r2SCAN run on B at the Σ5 (001) twist grain boundary in fcc Ir, one solute atom per 0.74 nm² (remark: not checked against measurements) finished: surface segregation energy from an interstitial site in bulk Ir, solute at its most stable site on either fracture surface (negative if bound) = -2.52 eV
r2SCAN run on H at the coincidence interface of Ir(111) with Ti-terminated TiN(111), one solute atom per 1.02 nm², matched at 16:13 surface cells, rotated by 13.9°, TiN strained by 0.8% and 0.8% (remark: not checked against measurements; an idealized interface, with no sites tried inside the TiN; the conductor would break within itself first) finished: free-surface segregation energy from an interstitial site in bulk Ir (negative if bound), solute on the Ir fracture surface = -1.63 eV